DFT results

Task: estimate the r2SCAN result for the Ru-S complex formed by replacing two Cu atoms with one Ru and one S in copper in Fm-3m (cell with 108 lattice sites, actual separation 2.30 Å, nominal site separation 2.53 Å, 4 mutual host neighbours).
Answer: excess relaxation volume of the pair over the two separated defects combined -0.2 Å³, maximum host-atom displacement 0.12 Å, net Bader charge of ruthenium -0.15 e, shortest ruthenium-copper distance 2.56 Å, distance of the ruthenium atom from its nominal lattice position 0.06 Å and net Bader charge of sulfur -0.69 e

Task: estimate the r2SCAN result for the H-N pair (interstitial H and interstitial N) in Ta in Im-3m (108-site supercell, 3.74 Å apart, sharing 1 host neighbour, H beside 4 Ta, N beside 6 Ta).
Answer: excess relaxation volume of the pair over the two separated defects combined -0.1 Å³, maximum host-atom displacement 0.38 Å, net Bader charge of hydrogen -0.70 e, shortest hydrogen-tantalum distance 1.91 Å, net Bader charge of nitrogen -1.78 e and shortest nitrogen-tantalum distance 2.03 Å

Q: What does r2SCAN give for the N-O pair (N off-centre on a vacant Ni site and O off-centre on a vacant Ni site) in NiAl in Pm-3m (CsCl type structure, 108-site supercell, 2.65 Å apart, on lattice sites 4.05 Å apart, sharing 2 host neighbours, N beside 4 Al and 1 Ni, O beside 4 Al and 1 Ni)?
A: The excess relaxation volume of the pair over the two separated defects combined is 0.6 Å³, the maximum host-atom displacement is 0.34 Å, the net Bader charge of nitrogen is -2.22 e, the shortest nitrogen-aluminum distance is 1.92 Å, the distance of the nitrogen atom from its nominal lattice position is 1.28 Å and the net Bader charge of oxygen is -1.69 e.

Q: What does r2SCAN give for the H_i-O_i defect pair in copper dialuminide in I4/mcm (θ-phase structure, supercell of 96 sites, pair separation 2.90 Å, no shared host neighbors, H with 2 Al neighbors, O with 4 Al neighbors)?
A: The excess relaxation volume of the pair over the two separated defects combined is -1.5 Å³, the maximum host-atom displacement is 0.30 Å, the net Bader charge of hydrogen is -0.93 e, the shortest hydrogen-aluminum distance is 1.70 Å, the net Bader charge of oxygen is -1.81 e and the shortest oxygen-aluminum distance is 1.93 Å.